Computed values

## Y2Mg3Al2 in Cmmm
r2SCAN results
remark: elastically unstable
crystal density: 3.03 g cm⁻³

## YPtAuZn in R3m
r2SCAN results
450 nm reflectance: 48 %
550 nm reflectance: 56 %
633 nm reflectance: 68 %
650 nm reflectance: 68 %

## Sc4Mn2Cu3C3 in C2/c
r2SCAN results
average Bader volume per Sc atom: 10.5 Å^3
average Bader volume per Mn atom: 11.2 Å^3
average Bader volume per Cu atom: 20.5 Å^3
average Bader volume per C atom: 14.0 Å^3

## K3TmSc2O6 in C2/m
r2SCAN results
cell volume per atom: 14 Å³/atom